DFT results

Calculations on interstitial-type O defect near the boundary of a SiO2 layer on Si3N4 (d = 3.2 Å from interface 1 into a-Si3N4, bonding: 2 Si (q = 0), 2 Si (q = -2)) with TASK (remark: one site in one model; shallow levels aren't counted; probably a metastable form) yield a stable charge with the Fermi level at the CBM of amorphous Si3N4 of -2 e.